Calculated properties

gas-phase negative ion formation via e⁻ + TiH2F → TiH2⁻ + F by CCSD(T)//ωB97X-D3(BJ) (remark: not checked against measurements; a ground state's spin is unsure) => 0 K thermochemical threshold energy 5.90 eV
gas-phase dissociative ionization e⁻ + B(vinyl)2 → B(vinyl) + C2H3⁺ + 2 e⁻ by CCSD(T)//ωB97X-D3(BJ) (remark: not checked against measurements) => 0 K thermochemical threshold energy 12.45 eV